When the gas-phase reaction Ti(CH3CH(CH3)O)4 → TiH(CH3CH(CH3)O)3 + CH3C(CH3)O is calculated with ωB97M-V//PBE0-D3(BJ) (remark: this method missed its lab check on main-group barriers; the saddle lies below the separated products), the activation enthalpy at 298 K (one step) is 185.0 kJ/mol. We ran ωB97M-V//ωB97X-D3(BJ) on the gas-phase protolysis Pt(MeCp)(CH3)3 + HCOOH → Pt(HCOO)(CH3)3 + MeCpH (MeCpH: 1-methylcyclopentadiene) (remark: this method missed its lab check on activation energies) and found that its activation enthalpy at 298 K (from separated reactants, singlet path) is 73.8 kJ/mol. When the gas-phase ligand exchange GeCl4 + SiH2I2 → GeCl3I + SiH2ClI is calculated with PW6B95-D3(BJ)//ωB97X-D3(BJ) (remark: not checked against measurements), the activation enthalpy at 298 K (from separated reactants, singlet path) is 131.5 kJ/mol. We ran ωB97M(2)//ωB97M-V on the gas-phase reaction Sc(NEtMe)3 + H2O → Sc(NEtMe)2(OH) + HNEtMe (remark: not checked against measurements; the saddle lies below the separated products; the reactants first form a complex; the barrier from the reactants' complex may be much higher) and found that its activation enthalpy at 298 K (one step, from separated reactants) is -88.8 kJ/mol. When the gas-phase reaction Pt(MeCp)(CH3)3 → Pt(CH3)2 + cyclo[C(CH3)CHCH(CH3)CHCH] is calculated with rev-vdW-DF2//PBE0-D3(BJ) (remark: the same calculation in ωB97M-V missed its lab check on main-group barriers), the activation enthalpy at 298 K (one step) is 178.0 kJ/mol. When the homogeneous gas reaction in which ScCl₃ and SiH₂I₂ swap ligands to yield ScCl₂I and SiH₂ClI is calculated with CCSD(T)//ωB97X-D3(BJ) (remark: not checked against measurements; its basis overbinds saddles with such heavy atoms, so the barrier is probably too low), the activation enthalpy at 298 K (from separated reactants, singlet path) is 7.5 kJ/mol. We ran ωB97M-V//PBE0-D3(BJ) on the gas-phase reaction TeH(iPr) → Te + C3H8 (remark: not checked against measurements; the products need a change of spin) and found that its activation enthalpy at 298 K (one step) is 156.5 kJ/mol, its Gibbs energy of activation at 298 K and 1 bar (one step) is 158 kJ/mol, its Gibbs energy of activation at 500 K and 1 bar (one step) is 160 kJ/mol and its Gibbs energy of activation at 700 K and 1 bar (one step) is 162 kJ/mol. We ran r2SCAN-D4//PBE0-D3(BJ) on the gas-phase reaction Sn(OEt)4 → SnH(OEt)3 + MeCHO (remark: not checked against measurements) and found that its activation enthalpy at 298 K (one step) is 170.0 kJ/mol. We ran r2SCAN-D4//ωB97M-V on the gas-phase reaction BH2(iBu) → BH3 + Me2C=CH2 (remark: the same calculation in ωB97M-V missed its lab check; the saddle lies below the separated products) and found that its activation enthalpy at 298 K (one step) is 44.1 kJ/mol. We ran r2SCAN-D4//ωB97X-D3(BJ) on the gas-phase reaction WCl5 + C6H5OH → W(OC6H5)Cl4 + HCl (second reactant: a molecular model of a phenolic hydroxyl; surface modeled: an oxidised carbon mask, or a resist) (remark: not checked against measurements; strong spin-orbit coupling is left out) and found that its activation enthalpy at 298 K (from separated reactants, doublet path) is -6.0 kJ/mol. We ran r2SCAN-D4//ωB97X-D3(BJ) on the gas-phase silylation Ru(C2H5)Cp(CO)2 + Si2H6 → Ru(SiH3)Cp(CO)2 + SiH3CH2CH3 (remark: not checked against measurements; part of the path wasn't followed, so the barrier may be higher) and found that its activation enthalpy at 298 K (from separated reactants, singlet path) is 172.6 kJ/mol. When the silyl-transfer reaction Si(OCH₃)₄ + SiH₄ → CH₃OSi(OCH₃)(SiH₃)OCH₃ + CH₃OH in the gas phase is calculated with ωB97M-V//ωB97X-D3(BJ) (remark: not checked against measurements), the activation enthalpy at 298 K (from separated reactants, singlet path) is 254.5 kJ/mol.